When a silver atom occupying a zinc lattice site in Sc₄Ir₂PdZn in R-3m, No. 166 (site fraction 1/4) is calculated with r²SCAN+SOC, the density of states within about 0.4 eV of the Fermi level is 0.496 states/eV per atom.
We ran DFT-HSE06 on Ti₂Mo₈Ge₃Si₃ in P1, No. 1 and found that its density of states within about 0.4 eV of the Fermi level is 0.426 states/eV per atom.
When a neutral yttrium self-interstitial in CaYZn₄ in Immm, No. 71 (24-atom supercell) is calculated with DFT-HSE06, the density of states within about 0.4 eV of the Fermi level is 0.482 states/eV per atom.
When Ta₅Pd in P-1, No. 2 is calculated with r²SCAN+SOC, the density of states within about 0.4 eV of the Fermi level is 0.739 states/eV per atom.
We ran rMS-RPBEl on Ag2GaAl4 in R-3m and found that its density of states within about 0.4 eV of the Fermi level is 0.307 states/eV per atom.
When AgIn5 in P4/mmm is calculated with DFT-PBEsol, the density of states within about 0.4 eV of the Fermi level is 0.432 states/eV per atom.
We ran SOGGA on a neutral vacancy on the nitrogen sublattice in Cr₂RhN in P-6m2, No. 187 (36-atom supercell) and found that its density of states within about 0.4 eV of the Fermi level is 0.965 states/eV per atom.
We ran r²SCAN+SOC on C substituting for N (next to 3 Mo and 3 Ti) in TiMo2RuN4 in P-3m1 (1 in 16) (remark: doubtful: the cells may differ in a second way, such as a distortion that only some of them made, so their differences needn't come from the stated change) and found that its density of states within about 0.4 eV of the Fermi level is 0.584 states/eV per atom.
When Zr₄NiGe in I422, No. 97 is calculated with TM, the density of states within about 0.4 eV of the Fermi level is 1.127 states/eV per atom.
When a neutral vacancy on the antimony sublattice (site 1 of 3) in Ba₂Pd₃AgSb₄ in P-4m2, No. 115 (30-atom supercell) is calculated with DFT-PBEsol, the density of states within about 0.4 eV of the Fermi level is 0.452 states/eV per atom.
We ran r²SCAN+SOC on Mg2InBi in P4/mmm and found that its density of states within about 0.4 eV of the Fermi level is 0.358 states/eV per atom.
We ran AM05 on a silver atom occupying a zinc lattice site (site 3 of 3) in La₂CuZn₄Ga₃ in C222, No. 21 (site fraction 1/12) and found that its density of states within about 0.4 eV of the Fermi level is 0.457 states/eV per atom.
When a neutral vacancy on the nitrogen sublattice (site 2 of 2) in Y₂ScZr₃N₆ in C2/m, No. 12 (36-atom supercell) is calculated with DFT-HSE06, the density of states within about 0.4 eV of the Fermi level is 0.204 states/eV per atom.
We ran r²SCAN+SOC on PdCuIn₄ in I422, No. 97 and found that its density of states within about 0.4 eV of the Fermi level is 0.368 states/eV per atom.
We ran MS2 on Sb substituting for Se (site 1 of 4) in TaW3S4Se4 in Cm (25% Sb) and found that its density of states within about 0.4 eV of the Fermi level is 0.239 states/eV per atom.
We ran DFT-PBEsol on HfRhP in P31m and found that its density of states within about 0.4 eV of the Fermi level is 0.457 states/eV per atom.
We ran HISS on a neutral In vacancy in Zr6InAl in Pm-3 (32-atom cell) and found that its density of states within about 0.4 eV of the Fermi level is 0.901 states/eV per atom.
We ran DFT-PBEsol on a neutral Zn-on-Au antisite in IrAu2Zn5 in C2/m (32-atom cell) and found that its density of states within about 0.4 eV of the Fermi level is 0.292 states/eV per atom.
We ran DFT-HSE06 on a neutral vacancy on the zirconium sublattice in Zr₂Fe₃Ni in P6₃/mmc, No. 194 (36-atom supercell) (remark: doubtful: the run may have ended in a false, metastable or unconverged electronic or spin state) and found that its density of states within about 0.4 eV of the Fermi level is 0.565 states/eV per atom, its spin polarisation near the Fermi level is 4.14 %, its net spin moment of the cell is 1.892 μB and its largest spin moment on one atom is 3.024 μB.
When a neutral B interstitial in CaMg8Rh4 in C2/m (26-atom cell) is calculated with r²SCAN+D3(BJ), the density of states within about 0.4 eV of the Fermi level is 0.421 states/eV per atom.
When TaVMo₆ in P4/mmm, No. 123 is calculated with BEEF-vdW, the density of states within about 0.4 eV of the Fermi level is 0.548 states/eV per atom.
When a neutral vacancy on the antimony sublattice (site 1 of 3) in Ca₂Rh₃CuSb₄ in P-4m2, No. 115 (30-atom supercell) is calculated with DFT-r2SCAN, the density of states within about 0.4 eV of the Fermi level is 0.572 states/eV per atom.
When a neutral vacancy on the lanthanum sublattice (next to 1 Ag, 4 Al and 9 La) in La₄AgAl in P4/mmm, No. 123 (24-atom supercell) is calculated with DFT-r2SCAN, the density of states within about 0.4 eV of the Fermi level is 0.991 states/eV per atom.
We ran DFT-PBEsol on a lead atom occupying an arsenic lattice site in Nb₃AsTe₃ in P6₃/m, No. 176 (site fraction 1/6) and found that its density of states within about 0.4 eV of the Fermi level is 0.444 states/eV per atom.